formula, case, theory, remark, result
"In-Ga-Zn oxide (amorphous, 1:4:1 metal atomic ratio)", "13 O atoms (those within 4 Å of the defect) at an O vacancy (charge 0; the missing O was bonded to 2 Ga and 1 Zn; nearest metals Ga at 1.5 Å, Ga at 1.6 Å, Zn at 2.7 Å, Ga at 3.0 Å and Ga at 3.5 Å)", r2SCAN, not checked against measurements; a learned potential made the glass, mean initial-state O 1s binding-energy shift (relative to the same atoms without the defect) 0.24 eV
amorphous In-Ga oxide (In:Ga = 3:1), "12 non-hydroxyl O atoms (those within 4 Å of the defect) at interstitial H (charge -1; as a hydroxyl; nearest metals In at 2.6 Å, In at 2.6 Å, In at 3.0 Å, In at 3.0 Å and Ga at 3.2 Å)", r2SCAN, "not checked against measurements; a learned potential made the glass; it may ionize in a larger cell; metals trap two of the electrons, and in HSE06 such forms are almost never as stable as charge +1; includes a lasting rearrangement of the glass; without the cell's charged background, about 0.2 eV higher per unit of positive charge", mean initial-state O 1s binding-energy shift (relative to the same atoms without the defect) 0.00 eV
"gallium zinc oxide (amorphous, 5 Ga per 1 Zn)", "10 non-hydroxyl O atoms (those within 4 Å of the defect) at interstitial H (charge -1; as a hydroxyl; nearest metals Ga at 2.4 Å, Ga at 2.5 Å, Ga at 2.5 Å, Ga at 2.7 Å and Ga at 2.9 Å)", r2SCAN, "not checked against measurements; a learned potential made the glass; metals trap two of the electrons; includes a lasting rearrangement of the glass; without the cell's charged background, about 0.2 eV higher per unit of positive charge", mean initial-state O 1s binding-energy shift (relative to the same atoms without the defect) -0.09 eV
amorphous In2O3, "108 O atoms, quenched structure 5, no defects", r2SCAN, not checked against measurements; a learned potential made the glass, "mean initial-state O 1s binding-energy shift (of the 30 bonded to 3 In, relative to the mean of all) -0.27 eV; mean initial-state O 1s binding-energy shift (of the 76 bonded to 4 In, relative to the mean of all) 0.10 eV"
"In-Ga-Zn oxide (amorphous, 3:2:1 metal atomic ratio)", "11 O atoms (those within 4 Å of the defect) at an O vacancy (charge 0; the missing O was bonded to 3 In and 1 Ga; nearest metals Ga at 1.6 Å, In at 2.0 Å, In at 2.6 Å, In at 2.6 Å and In at 3.6 Å)", r2SCAN, not checked against measurements; a learned potential made the glass, mean initial-state O 1s binding-energy shift (relative to the same atoms without the defect) 0.02 eV
"In-Ga-Zn oxide (amorphous, 3:1:1 metal atomic ratio)", "11 non-hydroxyl O atoms (those within 4 Å of the defect) at interstitial H (charge +1; as a hydroxyl; nearest metals Zn at 2.4 Å, In at 2.6 Å, In at 2.7 Å, In at 2.8 Å and In at 3.4 Å)", r2SCAN, "not checked against measurements; a learned potential made the glass; without the cell's charged background, about 0.2 eV higher per unit of positive charge", mean initial-state O 1s binding-energy shift (relative to the same atoms without the defect) 0.10 eV
"In-Ga-Zn oxide (amorphous, 1:1:4 metal atomic ratio)", "8 non-hydroxyl O atoms (those within 4 Å of the defect) at interstitial H (charge -1; as a hydroxyl; nearest metals Zn at 2.5 Å, Zn at 2.5 Å, In at 2.7 Å, Zn at 2.7 Å and Zn at 2.8 Å)", r2SCAN, "not checked against measurements; a learned potential made the glass; metals trap two of the electrons, and in HSE06 such forms are almost never as stable as charge +1; includes a lasting rearrangement of the glass; without the cell's charged background, about 0.2 eV higher per unit of positive charge", mean initial-state O 1s binding-energy shift (relative to the same atoms without the defect) -0.36 eV
amorphous Ga-Zn oxide (Ga:Zn = 2:1), "14 non-hydroxyl O atoms (those within 4 Å of the defect) at interstitial H (charge +1; as a hydroxyl; nearest metals Ga at 2.4 Å, Zn at 2.5 Å, Ga at 2.6 Å, Ga at 3.0 Å and Ga at 3.1 Å)", r2SCAN, "not checked against measurements; a learned potential made the glass; without the cell's charged background, about 0.2 eV higher per unit of positive charge", mean initial-state O 1s binding-energy shift (relative to the same atoms without the defect) 0.10 eV
"indium zinc oxide (amorphous, 2 In per 1 Zn)", "11 O atoms (those within 4 Å of the defect) at an O vacancy (charge +2; the missing O was bonded to 3 In; nearest metals In at 2.4 Å, In at 2.5 Å, Zn at 2.8 Å, In at 3.2 Å and In at 3.4 Å)", r2SCAN, "not checked against measurements; a learned potential made the glass; without the cell's charged background, about 0.2 eV higher per unit of positive charge", mean initial-state O 1s binding-energy shift (relative to the same atoms without the defect) 0.23 eV
amorphous In-Zn oxide (In:Zn = 5:1), "13 O atoms (those within 4 Å of the defect) at an O vacancy (charge 0; the missing O was bonded to 3 In; nearest metals In at 1.8 Å, In at 1.9 Å, In at 2.4 Å, Zn at 3.0 Å and In at 3.8 Å)", r2SCAN, not checked against measurements; a learned potential made the glass, mean initial-state O 1s binding-energy shift (relative to the same atoms without the defect) 0.01 eV
"In-Ga-Zn oxide (amorphous, 1:3:6 metal atomic ratio)", "11 non-hydroxyl O atoms (those within 4 Å of the defect) at interstitial H (charge +1; as a hydroxyl; nearest metals Zn at 2.3 Å, Ga at 2.5 Å, Ga at 2.6 Å, Zn at 2.7 Å and Ga at 3.1 Å)", r2SCAN, "not checked against measurements; a learned potential made the glass; without the cell's charged background, about 0.2 eV higher per unit of positive charge", mean initial-state O 1s binding-energy shift (relative to the same atoms without the defect) 0.18 eV
amorphous SiO2 on β-Ga2O3(001), model's 72 O atoms bonded to two Si in the amorphous SiO2 in a stack, PBEsol on HSE06 geometries, atoms' shifts narrowly missed their lab check; one small model of the interface; includes this model's interface dipole, mean initial-state O 1s binding-energy shift (relative to the mean line inside the β-Ga2O3) -0.59 eV; lowest initial-state O 1s binding-energy shift (relative to the mean line inside the β-Ga2O3) -0.94 eV; highest initial-state O 1s binding-energy shift (relative to the mean line inside the β-Ga2O3) 0.19 eV
"In-Ga-Zn oxide (amorphous, 1:1:2 metal atomic ratio)", "13 O atoms (those within 4 Å of the defect) at an O vacancy (charge 0; the missing O was bonded to 1 In, 1 Ga and 2 Zn; nearest metals Zn at 1.8 Å, In at 1.9 Å, Zn at 1.9 Å, Ga at 2.5 Å and Zn at 3.4 Å)", r2SCAN, not checked against measurements; a learned potential made the glass, mean initial-state O 1s binding-energy shift (relative to the same atoms without the defect) 0.01 eV
amorphous In-Ga-Zn oxide (In:Ga:Zn = 1:2:1), "20 non-hydroxyl O atoms (those within 4 Å of the defect) at an O vacancy holding two H (charge +2; as one H on metal and a hydroxyl; the missing O was bonded to 2 In, 1 Ga and 1 Zn; nearest metals Zn at 2.0 Å, In at 2.2 Å, In at 2.3 Å, Ga at 2.5 Å and In at 3.4 Å)", r2SCAN, "not checked against measurements; a learned potential made the glass; without the cell's charged background, about 0.2 eV higher per unit of positive charge", mean initial-state O 1s binding-energy shift (relative to the same atoms without the defect) 0.23 eV
"In-Ga-Zn oxide (amorphous, 2:1:3 metal atomic ratio)", "13 O atoms (those within 4 Å of the defect) at an O vacancy holding one H (charge +1; as H on metal; the missing O was bonded to 1 In and 2 Zn; nearest metals Zn at 1.8 Å, In at 2.0 Å, Zn at 2.6 Å, Zn at 3.4 Å and Zn at 3.4 Å)", r2SCAN, "not checked against measurements; a learned potential made the glass; without the cell's charged background, about 0.2 eV higher per unit of positive charge", mean initial-state O 1s binding-energy shift (relative to the same atoms without the defect) 0.13 eV
"In-Ga-Zn oxide (amorphous, 2:3:1 metal atomic ratio)", "12 O atoms (those within 4 Å of the defect) at interstitial H (charge -1; as H on metal; nearest metals Ga at 1.5 Å, Ga at 2.4 Å, Ga at 2.8 Å, Ga at 3.1 Å and Ga at 3.3 Å)", r2SCAN, "not checked against measurements; a learned potential made the glass; usually not the lowest form at this charge; includes a lasting rearrangement of the glass; without the cell's charged background, about 0.2 eV higher per unit of positive charge", mean initial-state O 1s binding-energy shift (relative to the same atoms without the defect) -0.19 eV
"indium zinc oxide (amorphous, 1 In per 2 Zn)", "12 O atoms (those within 4 Å of the defect) at an O vacancy (charge 0; the missing O was bonded to 2 In and 1 Zn; nearest metals In at 1.6 Å, Zn at 1.6 Å, In at 2.1 Å, Zn at 2.9 Å and Zn at 3.2 Å)", r2SCAN, not checked against measurements; a learned potential made the glass, mean initial-state O 1s binding-energy shift (relative to the same atoms without the defect) 0.02 eV
"indium gallium oxide (amorphous, 1 In per 5 Ga)", "14 O atoms (those within 4 Å of the defect) at an O vacancy (charge +2; the missing O was bonded to 3 Ga; nearest metals Ga at 1.8 Å, Ga at 2.0 Å, Ga at 2.3 Å, Ga at 2.5 Å and Ga at 3.2 Å)", r2SCAN, "not checked against measurements; a learned potential made the glass; includes a lasting rearrangement of the glass; without the cell's charged background, about 0.2 eV higher per unit of positive charge", mean initial-state O 1s binding-energy shift (relative to the same atoms without the defect) 0.20 eV
"In-Ga-Zn oxide (amorphous, 3:1:2 metal atomic ratio)", "12 O atoms (those within 4 Å of the defect) at interstitial H (charge -1; as H on metal; nearest metals Ga at 1.7 Å, In at 1.9 Å, In at 2.3 Å, Zn at 3.2 Å and Ga at 3.5 Å)", r2SCAN, "not checked against measurements; a learned potential made the glass; usually not the lowest form at this charge; without the cell's charged background, about 0.2 eV higher per unit of positive charge", mean initial-state O 1s binding-energy shift (relative to the same atoms without the defect) -0.10 eV
amorphous InGaZnO4, "15 O atoms (those within 4 Å of the defect) at an O vacancy holding one H (charge -1; as H on metal; the missing O was bonded to 2 In and 1 Zn; nearest metals In at 1.8 Å, In at 1.9 Å, Zn at 2.2 Å, Ga at 2.8 Å and Ga at 3.0 Å)", r2SCAN, "not checked against measurements; a learned potential made the glass; the structure isn't a minimum in HSE06; it may ionize in a larger cell; metals trap two of the electrons, and in HSE06 such forms are almost never as stable as charge +1; without the cell's charged background, about 0.2 eV higher per unit of positive charge", mean initial-state O 1s binding-energy shift (relative to the same atoms without the defect) -0.10 eV
"gallium zinc oxide (amorphous, 1 Ga per 5 Zn)", "11 O atoms (those within 4 Å of the defect) at an O vacancy (charge +2; the missing O was bonded to 4 Zn; nearest metals Zn at 2.0 Å, Zn at 2.2 Å, Zn at 2.6 Å, Zn at 2.9 Å and Zn at 3.3 Å)", r2SCAN, "not checked against measurements; a learned potential made the glass; without the cell's charged background, about 0.2 eV higher per unit of positive charge", mean initial-state O 1s binding-energy shift (relative to the same atoms without the defect) 0.36 eV
"indium gallium oxide (amorphous, 2 In per 1 Ga)", "18 non-hydroxyl O atoms (those within 4 Å of the defect) at an O vacancy holding two H (charge +2; as one H on metal and a hydroxyl; the missing O was bonded to 4 In; nearest metals In at 2.1 Å, In at 2.2 Å, In at 2.5 Å, In at 2.6 Å and Ga at 3.6 Å)", r2SCAN, "not checked against measurements; a learned potential made the glass; without the cell's charged background, about 0.2 eV higher per unit of positive charge", mean initial-state O 1s binding-energy shift (relative to the same atoms without the defect) 0.16 eV
amorphous In-Ga-Zn oxide (In:Ga:Zn = 2:1:1), "18 O atoms (those within 4 Å of the defect) at an O vacancy with one H 2.1 Å away (charge -1; as H on metal; the missing O was bonded to 2 In and 1 Ga; the metals nearest to the vacant site are Ga at 1.5 Å, In at 1.7 Å, In at 2.3 Å, Ga at 3.8 Å and In at 3.9 Å)", r2SCAN, "not checked against measurements; a learned potential made the glass; metals trap two of the electrons, and in HSE06 such forms are almost never as stable as charge +1; without the cell's charged background, about 0.2 eV higher per unit of positive charge", mean initial-state O 1s binding-energy shift (relative to the same atoms without the defect) -0.09 eV
"gallium zinc oxide (amorphous, 1 Ga per 1 Zn)", "11 O atoms (those within 4 Å of the defect) at an O vacancy (charge 0; the missing O was bonded to 4 Zn; nearest metals Zn at 1.8 Å, Zn at 1.8 Å, Zn at 1.9 Å, Zn at 3.0 Å and Ga at 3.3 Å)", r2SCAN, not checked against measurements; a learned potential made the glass, mean initial-state O 1s binding-energy shift (relative to the same atoms without the defect) -0.05 eV